Simulation summary

Within GGA-PBE, GeNiRu3Si in Pmn21 (remark: doubtful: it includes the strain energy of another functional's geometry) is found to have a ΔH_mix relative to Ni4GeSi (Pmn21) and Ru4GeSi (Pmn21) of 35.67 meV/atom.